Calculations on the surface reaction N₂H₄(ads) → 2 NH₂(ads) on Mo(110) with CH₂CHCH₂ preadsorbed at a coverage of 2.7 nm⁻² (1.12 nm² cell) with r²SCAN+rVV10//rev-vdW-DF2 (remark: not checked against measurements) yield a reaction energy (each species adsorbed separately) of -3.20 eV. Calculations on an isolated neutral H–Mn atom pair (lowest electronic state found, head-on collision, by centre-of-mass energy) with scalar-relativistic Hartree-Fock (remark: not checked against measurements) yield a distance of closest approach (at 1000 eV) of 0.1504 Å and a distance of closest approach (at 3000 eV) of 0.0734 Å. Calculations on the reaction N (adatom) + Ge (top layer) → N (top layer) + Ge (adatom) (incorporation of an adatom) on clean Si(001)-2×1, with its top layer of Ge (2.36 nm² cell) with RPBE//r²SCAN+rVV10 (remark: not checked against measurements) yield an incorporation energy (negative if favourable) of -0.97 eV. With transition-state theory on optB88-vdW//r²SCAN+rVV10, we obtain for the reaction [C4H12NSi]* + Ru(cymene)(chd) → [C4H12NSi]Ru(cymene)* + chd (Ru(cymene)(chd) = (1,3-cyclohexadiene)(p-cymene)ruthenium) at a full inhibitor layer of bis(dimethylamino)dimethylsilane (bound by SiMe2(NMe2)2 + H* → SiC4H12N* + C2H7N; 2.1 per nm²) on amorphous SiO₂ with 4.1 OH/nm² (1.45 nm² cell, gas at 10 Pa) (remark: not checked against measurements; no saddle was found; one patch of a glass that a learned potential made; the products lie above the transition state; the slab has a lower form; with estimated vibrations) a log10 of the reaction probability per collision (250 °C) of -26.9. Calculations on the (C_Si–Oᵢ) defect complex in β-Si₃N₄ (charge -1, spin 1/2, about C1 symmetry, nucleus: N with 3 Si at 1.74 Å, 2.77 Å from the atom with the most spin) with r²SCAN on HSE06 geometries (remark: this charge is never the stable one) yield a quadrupole coupling eQVzz/h of ¹⁴N of -2.01 MHz and a net spin on the atom (in its Voronoi cell) of 0.057 electrons. With r²SCAN+rVV10, we obtain for wurtzite-type AlN with zinc substituted on 8.33% and titanium on 8.33% of the cation sites ((0001) film at -1% biaxial strain, one quasi-random Al40Zn4Ti4N48 cell) (remark: not checked against measurements) a lattice constant a of 3.106 Å and a lattice constant c of 5.022 Å. Calculations on a surface Hf atom (bonded to 6 O, and to N of the adsorbate; 1.9 Å below the adsorbate-free surface's top heavy atom) beside intact adsorbed NF3 on hydroxylated monoclinic HfO₂ (1̄11) facet with 2.3 terminal OH and 2.3 μ-OH groups per nm² (coverage 0.76 per nm²) with r²SCAN ΔSCF on r²SCAN+rVV10 geometries (remark: its lab check passed, but had no case like this; its calibration, in a metal, may not carry over; at best metastable, as a reacted form is lower; less sure for a transition metal in a compound) yield a core-level Hf 4f7/2 binding energy (from the vacuum level of the adsorbate-free surface, calibrated to one measured line) of 21.52 eV. With TASK on r²SCAN geometries, we obtain for heavily magnesium-doped InP (F-43m, 1.2×10²¹ dopant atoms/cm³ on 6.25% of the indium sites) (periodic array of neutral dopants, at the undoped r2SCAN+rVV10 lattice, no spin-orbit coupling) (remark: not checked against measurements) a band velocity relative to the undoped band's (corrected for the array's band folding, at the Fermi surface) of 0.93, a spectral weight kept by the unfolded band (at the Fermi surface) of 95 %, a share of the band on Mg (at the Fermi surface) of 0.6 % and a share of the band on the replaced atom before doping (at the Fermi surface) of 1.6 %.